Relaxed structures from a DFT study of these cases:
- tetrakis(dimethylamido)hafnium adsorbed on a full inhibitor layer of 1,3-diisopropylimidazol-2-ylidene (bound by IiPr → C9H15N2* + ½ H2; 1.9 per nm²) on bare Ru(0001)
- the reaction Hf(NMe2)4 → C8H23HfN4* + H* (by C-H scission; Hf(NMe2)4 = tetrakis(dimethylamido)hafnium) at a full inhibitor layer of 1,3-diisopropylimidazol-2-ylidene (bound by IiPr → C9H15N2* + ½ H2; 1.9 per nm²) on bare Ru(0001)
- the reaction [C9H15N2]* + Hf(NMe2)4 → NMe2* + [C9H15N2]Hf(NMe2)3* (Hf(NMe2)4 = tetrakis(dimethylamido)hafnium) at a full inhibitor layer of 1,3-diisopropylimidazol-2-ylidene (bound by IiPr → C9H15N2* + ½ H2; 1.9 per nm²) on bare Ru(0001)
- the reaction Hf(NMe2)4 → Hf(NMe2)3* + NMe2* (Hf(NMe2)4 = tetrakis(dimethylamido)hafnium) at a full inhibitor layer of 1,3-diisopropylimidazol-2-ylidene (bound by IiPr → C9H15N2* + ½ H2; 1.9 per nm²) on bare Ru(0001)
- tetrakis(dimethylamido)hafnium adsorbed on a full inhibitor layer of 1,3-diisopropylimidazol-2-ylidene (bound by IiPr → C9H15N2* + ½ H2; 1.9 per nm²), less one molecule per cell, on bare Ru(0001)
- the reaction Hf(NMe2)4 → C8H23HfN4* + H* (by C-H scission; Hf(NMe2)4 = tetrakis(dimethylamido)hafnium) at a full inhibitor layer of 1,3-diisopropylimidazol-2-ylidene (bound by IiPr → C9H15N2* + ½ H2; 1.9 per nm²), less one molecule per cell, on bare Ru(0001)

They can include metastable forms and reference structures, such as a clean host or a free molecule. Learned potentials proposed many of the starting structures, and made any amorphous part.

A slab (C26H54HfN8Ru100), relaxed in r2SCAN+rVV10 with the first 50 atoms held:
189
Lattice="13.485 0 0 -6.7425 11.6784 0 0 0 27.5" pbc="T T F"
Ru 0 1.557 6
Ru 2.697 1.557 6
Ru 5.394 1.557 6
Ru 8.091 1.557 6
Ru 10.788 1.557 6
Ru -1.349 3.893 6
Ru 1.348 3.893 6
Ru 4.045 3.893 6
Ru 6.742 3.893 6
Ru 9.439 3.893 6
Ru -2.697 6.229 6
Ru 0 6.229 6
Ru 2.697 6.229 6
Ru 5.394 6.229 6
Ru 8.091 6.229 6
Ru -4.046 8.564 6
Ru -1.349 8.564 6
Ru 1.348 8.564 6
Ru 4.045 8.564 6
Ru 6.742 8.564 6
Ru -5.394 10.9 6
Ru -2.697 10.9 6
Ru 0 10.9 6
Ru 2.697 10.9 6
Ru 5.394 10.9 6
Ru 1.348 0.779 8.126
Ru 4.045 0.779 8.126
Ru 6.742 0.779 8.126
Ru 9.439 0.779 8.126
Ru 12.136 0.779 8.126
Ru 0 3.114 8.126
Ru 2.697 3.114 8.126
Ru 5.394 3.114 8.126
Ru 8.091 3.114 8.126
Ru 10.788 3.114 8.126
Ru -1.349 5.45 8.126
Ru 1.348 5.45 8.126
Ru 4.045 5.45 8.126
Ru 6.742 5.45 8.126
Ru 9.439 5.45 8.126
Ru -2.697 7.786 8.126
Ru 0 7.786 8.126
Ru 2.697 7.786 8.126
Ru 5.394 7.786 8.126
Ru 8.091 7.786 8.126
Ru -4.046 10.121 8.126
Ru -1.349 10.121 8.126
Ru 1.348 10.121 8.126
Ru 4.045 10.121 8.126
Ru 6.742 10.121 8.126
Ru 10.777 1.556 10.248
Ru -1.335 3.889 10.247
Ru 1.353 3.88 10.243
Ru 9.426 3.886 10.241
Ru -2.694 6.233 10.243
Ru 0.002 6.236 10.248
Ru 2.703 6.232 10.236
Ru 8.093 6.214 10.234
Ru -4.04 8.575 10.246
Ru -1.358 8.563 10.245
Ru 1.338 8.556 10.249
Ru 4.041 8.566 10.222
Ru 6.737 8.562 10.242
Ru -5.405 10.905 10.248
Ru -0.003 10.914 10.242
Ru 2.704 10.905 10.236
Ru 5.391 10.89 10.226
Ru 0.013 1.559 10.25
Ru 2.696 1.555 10.282
Ru 5.407 1.563 10.274
Ru 8.078 1.571 10.274
Ru 4.054 3.89 10.273
Ru 6.747 3.873 10.262
Ru 5.388 6.219 10.251
Ru -2.703 10.907 10.258
Ru 9.484 0.748 12.266
Ru 4.056 0.811 12.304
Ru 12.109 0.773 12.266
Ru 0.011 3.1 12.28
Ru 2.717 3.085 12.311
Ru 5.424 3.094 12.346
Ru 10.824 3.112 12.288
Ru -1.353 5.449 12.274
Ru 1.318 5.407 12.333
Ru 6.746 5.452 12.281
Ru 9.427 5.471 12.253
Ru 8.066 7.737 12.258
Ru 2.672 7.827 12.334
Ru 5.42 7.801 12.274
Ru -1.36 10.124 12.273
Ru 1.389 10.111 12.254
Ru 4.061 10.115 12.272
Ru 1.341 0.822 12.397
Ru 4.117 5.45 12.366
Ru -2.763 7.788 12.362
Ru -0.034 7.781 12.358
Ru -4.036 10.139 12.36
Ru 6.686 10.074 12.354
Ru 6.759 0.728 12.465
Ru 8.119 3.164 12.52
C 2.595 6.509 13.852
C -5.677 10.581 13.925
H 10.8 3.771 14.06
H -0.994 10.046 14.321
H 1.634 10.141 14.276
H 12.375 0.462 14.375
H 8.058 8.028 14.384
H -1.266 5.344 14.511
N 1.526 5.738 14.464
N 3.805 6.062 14.494
C 0.108 7.759 14.515
C -3.227 7.859 14.458
H 4.71 7.93 14.457
N 6.975 0.087 14.583
N 0.94 0.158 14.636
N -4.561 9.911 14.552
H 9.087 0.017 14.738
H 10.429 2.057 14.667
N 8.776 3.368 14.67
C 10.187 3.114 14.773
H 8.734 5.5 14.76
H 0.883 8.482 14.757
H 6.482 6.359 14.938
H -3.136 6.856 14.881
C -4.538 8.456 14.906
H -2.448 8.462 14.937
C 1.467 11.061 14.894
H -1.824 11.541 14.854
H -0.162 2.596 15.049
H -0.81 8.115 14.974
C -0.91 10.964 14.957
Hf 7.108 2.14 15.11
C 13.086 0.477 15.226
H 4.029 1.809 15.2
C 2.164 4.703 15.21
C 3.484 4.91 15.247
C 0.452 6.466 15.21
C 4.53 7.152 15.224
C 8.432 4.615 15.343
H 7.345 4.69 15.447
C -0.739 5.568 15.455
C -4.033 10.779 15.521
C 1.986 0.217 15.572
H 1.586 3.891 15.618
H 4.294 4.307 15.634
H 10.601 3.488 15.717
H 5.882 10.104 15.68
C -0.391 1.86 15.829
C 5.842 6.671 15.766
H -0.469 4.619 15.918
H 2.728 8.166 15.867
H 1.468 10.699 15.931
H -0.818 10.572 15.983
H -1.443 6.084 16.11
H -3.174 10.498 16.103
H 2.114 1.078 16.199
C 4.274 2.096 16.229
H 12.109 2.074 16.24
H 0.9 6.685 16.195
C 5.896 11.07 16.191
N 5.517 2.82 16.274
H 8.89 4.657 16.342
H 6.324 7.498 16.282
C 3.642 7.758 16.301
C -4.759 8.259 16.409
H 5.72 5.854 16.479
H 4.882 11.289 16.534
H 3.435 2.71 16.598
H 8.531 7.204 16.602
H 0.323 1.956 16.651
H 4.178 8.572 16.794
H 7.889 8.847 16.791
H 4.283 1.191 16.866
N 8.046 1.592 16.924
H -3.859 8.531 16.966
H 9.912 2.551 17.101
H 3.38 7.014 17.058
H 6.551 11.015 17.065
H 6.252 0.561 17.378
H 9.935 0.839 17.549
C 9.325 1.763 17.561
C 5.675 3.463 17.563
H 6.644 3.956 17.645
H 4.885 4.214 17.734
C 7.263 0.705 17.764
H 0.982 11.385 17.865
H 5.6 2.742 18.39
H 9.204 2.031 18.624
H 7.169 1.099 18.788

A slab (C26H54HfN8Ru100), relaxed in r2SCAN+rVV10 with the first 50 atoms held:
189
Lattice="13.485 0 0 -6.7425 11.6784 0 0 0 27.5" pbc="T T F"
Ru 0 1.557 6
Ru 2.697 1.557 6
Ru 5.394 1.557 6
Ru 8.091 1.557 6
Ru 10.788 1.557 6
Ru -1.349 3.893 6
Ru 1.348 3.893 6
Ru 4.045 3.893 6
Ru 6.742 3.893 6
Ru 9.439 3.893 6
Ru -2.697 6.229 6
Ru 0 6.229 6
Ru 2.697 6.229 6
Ru 5.394 6.229 6
Ru 8.091 6.229 6
Ru -4.046 8.564 6
Ru -1.349 8.564 6
Ru 1.348 8.564 6
Ru 4.045 8.564 6
Ru 6.742 8.564 6
Ru -5.394 10.9 6
Ru -2.697 10.9 6
Ru 0 10.9 6
Ru 2.697 10.9 6
Ru 5.394 10.9 6
Ru 1.348 0.779 8.126
Ru 4.045 0.779 8.126
Ru 6.742 0.779 8.126
Ru 9.439 0.779 8.126
Ru 12.136 0.779 8.126
Ru 0 3.114 8.126
Ru 2.697 3.114 8.126
Ru 5.394 3.114 8.126
Ru 8.091 3.114 8.126
Ru 10.788 3.114 8.126
Ru -1.349 5.45 8.126
Ru 1.348 5.45 8.126
Ru 4.045 5.45 8.126
Ru 6.742 5.45 8.126
Ru 9.439 5.45 8.126
Ru -2.697 7.786 8.126
Ru 0 7.786 8.126
Ru 2.697 7.786 8.126
Ru 5.394 7.786 8.126
Ru 8.091 7.786 8.126
Ru -4.046 10.121 8.126
Ru -1.349 10.121 8.126
Ru 1.348 10.121 8.126
Ru 4.045 10.121 8.126
Ru 6.742 10.121 8.126
Ru 10.781 1.575 10.247
Ru -1.335 3.896 10.225
Ru 1.354 3.879 10.242
Ru 9.435 3.887 10.244
Ru -2.69 6.231 10.243
Ru 0.01 6.24 10.236
Ru 2.701 6.232 10.236
Ru 5.388 6.218 10.247
Ru 8.083 6.221 10.226
Ru -4.042 8.572 10.244
Ru -1.356 8.561 10.244
Ru 4.039 8.568 10.226
Ru 6.737 8.562 10.242
Ru -5.405 10.904 10.248
Ru -0.001 10.911 10.245
Ru 2.702 10.903 10.248
Ru 5.387 10.889 10.225
Ru 0.011 1.561 10.25
Ru 2.697 1.552 10.281
Ru 5.407 1.56 10.273
Ru 8.078 1.564 10.268
Ru 4.051 3.884 10.267
Ru 6.737 3.876 10.258
Ru 1.34 8.557 10.253
Ru -2.704 10.906 10.257
Ru 4.055 0.807 12.301
Ru 9.495 0.755 12.272
Ru 12.122 0.772 12.261
Ru 0.003 3.095 12.277
Ru 2.702 3.081 12.311
Ru 5.417 3.087 12.34
Ru -1.346 5.449 12.284
Ru 1.315 5.402 12.325
Ru 4.11 5.439 12.348
Ru 6.747 5.451 12.279
Ru 9.42 5.482 12.265
Ru 8.068 7.735 12.258
Ru 2.679 7.818 12.346
Ru 5.419 7.799 12.272
Ru -1.362 10.117 12.271
Ru 1.385 10.104 12.267
Ru 4.06 10.108 12.276
Ru 1.339 0.814 12.396
Ru 10.785 3.071 12.368
Ru -2.76 7.801 12.363
Ru -0.037 7.765 12.359
Ru -4.039 10.136 12.357
Ru 6.687 10.073 12.353
Ru 6.754 0.716 12.465
Ru 8.077 3.159 12.462
H -2.682 4.698 13.266
C 2.636 6.483 13.86
C -5.687 10.581 13.93
C 10.114 2.627 14.329
H -1.026 10.027 14.342
H 1.538 10.071 14.278
H 12.363 0.49 14.359
H 4.882 7.794 14.427
H 8.094 8.012 14.384
N 1.562 5.704 14.458
N 3.844 5.991 14.471
C 0.109 7.701 14.519
C -3.186 7.913 14.464
N 6.944 0.063 14.595
N 0.927 0.164 14.629
H 10.094 1.552 14.573
N 8.807 3.21 14.559
H 9.046 5.335 14.607
N -4.572 9.92 14.565
H -1.138 5.139 14.671
H 0.864 8.448 14.748
H 6.497 5.977 14.819
H -1.869 11.541 14.801
H 2.306 11.575 14.817
H -3.045 6.917 14.889
C -4.518 8.464 14.912
H -2.433 8.557 14.928
C 1.399 10.981 14.917
H 10.874 3.088 14.966
H -0.818 8.033 14.976
C -0.962 10.964 14.952
Hf 7.096 2.12 15.104
H -0.149 2.608 15.069
C 13.07 0.488 15.214
C 2.191 4.645 15.176
C 3.514 4.831 15.206
C 0.509 6.434 15.236
C 4.667 7.013 15.184
H 4.056 1.78 15.255
C 8.824 4.479 15.269
C -4.052 10.793 15.533
C 1.969 0.234 15.569
H 1.606 3.835 15.576
H 4.319 4.219 15.588
C -0.644 5.513 15.579
H 5.847 10.114 15.638
H 7.836 4.681 15.699
C 5.953 6.409 15.666
C -0.399 1.864 15.833
H 2.979 8.165 15.886
H 1.347 10.582 15.939
H -0.908 10.604 15.994
H 9.559 4.464 16.082
H 6.564 7.193 16.103
H -3.194 10.52 16.119
H 2.095 1.1 16.188
H 12.096 2.086 16.226
H -0.329 4.655 16.175
H -1.376 6.074 16.161
H 1.005 6.7 16.185
C 5.867 11.072 16.162
C 4.302 2.06 16.285
N 5.549 2.78 16.335
C 3.86 7.665 16.296
H 5.787 5.644 16.424
C -4.739 8.25 16.412
H 4.854 11.294 16.506
H 8.633 7.182 16.6
H 0.3 1.938 16.669
H 3.465 2.675 16.657
H 10.022 2.546 16.758
H 4.474 8.411 16.804
H 7.86 8.771 16.785
H 4.31 1.151 16.916
N 8.14 1.62 16.858
H 3.541 6.924 17.033
H -3.871 8.587 16.982
H 6.52 11.001 17.036
C 9.455 1.866 17.387
H 6.416 0.557 17.471
H 10.045 0.936 17.489
C 5.706 3.41 17.628
H 6.692 3.868 17.729
C 7.439 0.764 17.795
H 4.94 4.189 17.79
H 1.206 11.472 17.929
H 9.404 2.305 18.398
H 5.59 2.688 18.449
H 7.382 1.218 18.796

A slab (C26H54HfN8Ru100), relaxed in r2SCAN+rVV10 with the first 50 atoms held:
189
Lattice="13.485 0 0 -6.7425 11.6784 0 0 0 27.5" pbc="T T F"
Ru 0 1.557 6
Ru 2.697 1.557 6
Ru 5.394 1.557 6
Ru 8.091 1.557 6
Ru 10.788 1.557 6
Ru -1.349 3.893 6
Ru 1.348 3.893 6
Ru 4.045 3.893 6
Ru 6.742 3.893 6
Ru 9.439 3.893 6
Ru -2.697 6.229 6
Ru 0 6.229 6
Ru 2.697 6.229 6
Ru 5.394 6.229 6
Ru 8.091 6.229 6
Ru -4.046 8.564 6
Ru -1.349 8.564 6
Ru 1.348 8.564 6
Ru 4.045 8.564 6
Ru 6.742 8.564 6
Ru -5.394 10.9 6
Ru -2.697 10.9 6
Ru 0 10.9 6
Ru 2.697 10.9 6
Ru 5.394 10.9 6
Ru 1.348 0.779 8.126
Ru 4.045 0.779 8.126
Ru 6.742 0.779 8.126
Ru 9.439 0.779 8.126
Ru 12.136 0.779 8.126
Ru 0 3.114 8.126
Ru 2.697 3.114 8.126
Ru 5.394 3.114 8.126
Ru 8.091 3.114 8.126
Ru 10.788 3.114 8.126
Ru -1.349 5.45 8.126
Ru 1.348 5.45 8.126
Ru 4.045 5.45 8.126
Ru 6.742 5.45 8.126
Ru 9.439 5.45 8.126
Ru -2.697 7.786 8.126
Ru 0 7.786 8.126
Ru 2.697 7.786 8.126
Ru 5.394 7.786 8.126
Ru 8.091 7.786 8.126
Ru -4.046 10.121 8.126
Ru -1.349 10.121 8.126
Ru 1.348 10.121 8.126
Ru 4.045 10.121 8.126
Ru 6.742 10.121 8.126
Ru 0.011 1.561 10.244
Ru 10.782 1.573 10.244
Ru -1.333 3.904 10.235
Ru 1.353 3.877 10.236
Ru 9.436 3.886 10.243
Ru 0.011 6.244 10.248
Ru 2.704 6.236 10.239
Ru 5.39 6.218 10.245
Ru 8.09 6.218 10.239
Ru -4.048 8.574 10.242
Ru -1.357 8.56 10.237
Ru 1.351 8.569 10.238
Ru 4.036 8.571 10.228
Ru 6.736 8.561 10.241
Ru -5.407 10.903 10.245
Ru 0.003 10.906 10.247
Ru 5.38 10.885 10.223
Ru 2.697 1.551 10.274
Ru 5.411 1.556 10.277
Ru 8.071 1.558 10.268
Ru 4.053 3.882 10.262
Ru 6.734 3.879 10.25
Ru -2.696 6.231 10.251
Ru -2.706 10.903 10.251
Ru 2.697 10.902 10.255
Ru 12.134 0.754 12.25
Ru 4.052 0.804 12.295
Ru 9.5 0.787 12.301
Ru 0.029 3.088 12.299
Ru 2.705 3.075 12.302
Ru 5.417 3.083 12.339
Ru 10.773 3.051 12.331
Ru 1.357 5.392 12.313
Ru 4.118 5.433 12.346
Ru 6.754 5.454 12.276
Ru 9.413 5.457 12.267
Ru 8.06 7.742 12.26
Ru -0.037 7.752 12.315
Ru 5.413 7.801 12.269
Ru -1.373 10.109 12.263
Ru 1.373 10.087 12.289
Ru 4.054 10.098 12.282
Ru 6.68 10.085 12.349
Ru 1.338 0.822 12.392
Ru 8.067 3.161 12.433
Ru -1.319 5.49 12.357
Ru -2.8 7.812 12.35
Ru 2.688 7.816 12.363
Ru -4.049 10.143 12.35
Ru 6.736 0.692 12.475
H -1.354 3.893 13.303
C 2.704 6.469 13.856
C -5.734 10.644 13.933
C 9.982 2.351 14.162
H -1.27 6.103 14.203
C -0.49 6.952 14.216
H 12.338 0.641 14.349
H 9.712 1.245 14.255
H 1.139 9.742 14.258
H -1.222 10.023 14.349
H 9.828 4.988 14.404
H 5.066 7.707 14.405
H 7.977 8.094 14.395
N 8.81 3.139 14.504
N 1.631 5.693 14.467
N 3.909 5.969 14.467
C -3.31 7.923 14.457
N 0.887 0.223 14.637
N -4.629 9.972 14.567
N 0.152 11.626 14.603
H -1.046 7.72 14.746
H 6.469 5.688 14.84
H 2.216 11.116 14.768
H -1.942 11.607 14.775
H 10.781 2.452 14.899
H -3.21 6.927 14.895
C -4.617 8.516 14.915
H -2.538 8.542 14.93
C 1.227 10.683 14.884
C -1.084 10.964 14.948
Hf 7.119 2.017 15.086
H -0.09 2.692 15.121
C 9.161 4.419 15.09
C 13.035 0.582 15.211
C 2.253 4.643 15.195
C 3.578 4.81 15.203
C 0.573 6.482 15.172
C 4.783 6.951 15.166
H 4.01 1.8 15.302
H 8.273 5.015 15.285
C -4.103 10.835 15.54
C 1.927 0.281 15.579
H 1.669 3.831 15.591
H 4.379 4.185 15.57
H 1.084 7.362 15.583
H 5.734 10.219 15.573
C 6.018 6.256 15.664
H 3.219 8.284 15.822
C -0.385 1.944 15.864
H 1.136 10.287 15.906
H 9.729 4.294 16.023
H -0.526 4.787 15.951
H 6.728 6.999 16.006
H -1.076 10.615 15.997
H -3.25 10.555 16.127
C 5.778 11.162 16.124
H 2.067 1.146 16.196
C 4.313 2.043 16.326
H 12.119 2.205 16.258
N 5.599 2.693 16.332
C -0.041 5.693 16.323
C 4.014 7.676 16.259
C 8.659 8.318 16.42
H 5.803 5.581 16.491
H 4.768 11.409 16.456
H 8.593 7.251 16.63
H 0.304 1.968 16.712
H 10.048 2.487 16.731
H 3.529 2.696 16.748
N 8.209 1.478 16.8
H -0.81 6.316 16.783
H 4.69 8.335 16.807
H 7.755 8.812 16.787
H 4.301 1.122 16.936
H 3.58 6.965 16.968
H -3.971 8.697 16.982
H 6.415 11.046 17.005
H 0.686 5.422 17.092
H 6.517 0.354 17.392
C 9.47 1.844 17.387
H 10.091 0.961 17.619
C 5.839 3.305 17.623
C 7.53 0.595 17.727
H 6.839 3.739 17.675
H 5.104 4.102 17.827
H 1.33 11.323 17.865
H 9.333 2.379 18.345
H 5.744 2.579 18.444
H 7.442 1.046 18.728

A slab (C18H30N4Ru100), relaxed in r2SCAN+rVV10 with the first 50 atoms held:
152
Lattice="13.485 0 0 -6.7425 11.6784 0 0 0 25" pbc="T T F"
Ru 0 1.557 6
Ru 2.697 1.557 6
Ru 5.394 1.557 6
Ru 8.091 1.557 6
Ru 10.788 1.557 6
Ru -1.349 3.893 6
Ru 1.348 3.893 6
Ru 4.045 3.893 6
Ru 6.742 3.893 6
Ru 9.439 3.893 6
Ru -2.697 6.229 6
Ru 0 6.229 6
Ru 2.697 6.229 6
Ru 5.394 6.229 6
Ru 8.091 6.229 6
Ru -4.046 8.564 6
Ru -1.349 8.564 6
Ru 1.348 8.564 6
Ru 4.045 8.564 6
Ru 6.742 8.564 6
Ru -5.394 10.9 6
Ru -2.697 10.9 6
Ru 0 10.9 6
Ru 2.697 10.9 6
Ru 5.394 10.9 6
Ru 1.348 0.779 8.126
Ru 4.045 0.779 8.126
Ru 6.742 0.779 8.126
Ru 9.439 0.779 8.126
Ru 12.136 0.779 8.126
Ru 0 3.114 8.126
Ru 2.697 3.114 8.126
Ru 5.394 3.114 8.126
Ru 8.091 3.114 8.126
Ru 10.788 3.114 8.126
Ru -1.349 5.45 8.126
Ru 1.348 5.45 8.126
Ru 4.045 5.45 8.126
Ru 6.742 5.45 8.126
Ru 9.439 5.45 8.126
Ru -2.697 7.786 8.126
Ru 0 7.786 8.126
Ru 2.697 7.786 8.126
Ru 5.394 7.786 8.126
Ru 8.091 7.786 8.126
Ru -4.046 10.121 8.126
Ru -1.349 10.121 8.126
Ru 1.348 10.121 8.126
Ru 4.045 10.121 8.126
Ru 6.742 10.121 8.126
Ru 1.345 3.879 10.236
Ru 6.742 3.887 10.24
Ru -2.692 6.233 10.249
Ru 2.7 6.242 10.242
Ru 5.391 6.223 10.246
Ru 8.097 6.219 10.247
Ru -4.044 8.57 10.242
Ru -1.352 8.56 10.237
Ru 1.355 8.574 10.245
Ru 4.035 8.566 10.244
Ru 6.733 8.566 10.248
Ru -5.414 10.91 10.241
Ru -2.691 10.904 10.245
Ru 5.383 10.893 10.24
Ru 0.002 1.559 10.257
Ru 2.693 1.559 10.27
Ru 5.393 1.555 10.263
Ru 8.089 1.555 10.252
Ru 10.775 1.566 10.258
Ru -1.355 3.897 10.258
Ru 4.048 3.888 10.253
Ru 9.439 3.89 10.254
Ru 0.008 6.243 10.25
Ru 0.003 10.896 10.261
Ru 2.695 10.9 10.254
Ru 4.086 0.791 12.305
Ru 6.74 0.766 12.314
Ru 9.43 0.769 12.307
Ru 12.081 0.801 12.283
Ru -0.029 3.113 12.286
Ru 2.713 3.088 12.302
Ru 5.42 3.084 12.297
Ru 8.091 3.111 12.31
Ru 10.779 3.11 12.304
Ru 1.353 5.397 12.304
Ru 6.786 5.434 12.281
Ru 9.429 5.422 12.293
Ru -1.32 5.467 12.337
Ru 8.069 7.743 12.268
Ru -2.78 7.819 12.349
Ru 5.419 7.809 12.282
Ru -4.033 10.144 12.304
Ru -1.314 10.133 12.292
Ru 1.35 10.112 12.315
Ru 4.034 10.115 12.307
Ru 1.317 0.832 12.378
Ru 4.126 5.426 12.352
Ru -0.039 7.773 12.353
Ru 2.712 7.821 12.409
Ru 6.68 10.096 12.368
C 2.843 6.418 13.883
C -5.678 10.729 13.905
H -1.164 5.913 14.231
C -0.469 6.835 14.211
H 12.417 0.566 14.414
N 1.72 5.677 14.449
H 8.07 8.228 14.399
N 4.019 5.815 14.491
H 5.345 7.424 14.466
C -3.237 8.005 14.46
N -4.506 10.09 14.453
N 0.998 0.339 14.559
H -1.072 7.565 14.738
H -0.079 2.79 14.861
H 6.58 5.235 14.852
H -3.185 7.002 14.898
H -2.424 8.603 14.895
C -4.519 8.661 14.9
C 2.262 4.566 15.142
C 0.668 6.498 15.141
C -0.309 0.683 15.213
C 3.595 4.648 15.171
C 5.002 6.681 15.212
C 2.173 0.477 15.338
C -3.841 11.036 15.265
H 1.168 7.435 15.409
H 1.624 3.792 15.525
H 4.316 3.945 15.557
C -0.333 2.113 15.687
C 6.188 5.861 15.665
H -2.862 10.829 15.667
H 2.414 1.411 15.818
H 3.541 8.091 15.944
H 6.013 10.357 15.872
H -1.345 2.365 16.008
H 6.984 6.531 15.982
H -0.346 4.881 16.178
C 4.314 7.43 16.341
C 6.089 11.359 16.3
C 0.166 5.819 16.41
C -4.76 8.566 16.407
H 0.343 2.277 16.532
H 5.936 5.216 16.511
H 8.692 7.515 16.694
H 7.789 9.043 16.703
H 5.123 11.617 16.736
H -0.56 6.482 16.881
H 5.048 8.039 16.873
H -3.94 9.029 16.96
H 0.966 5.624 17.127
H 3.866 6.735 17.056
H 6.841 11.362 17.093
